Simulation summary

crystal & space group & theory & calculated VBM–CBM gap [eV] \\
\hline
Cs2Cu2HfSe4 & C222 & HSE06 & 2.69 \\